Calculated properties

When Sc2InAl2N5 in #15 is calculated with GGA-PBE (remark: doubtful: it includes the strain energy of another functional's geometry), the E_rel (reference: Imm2 ordering, 37% unlike pairs) is 7.108 meV/atom.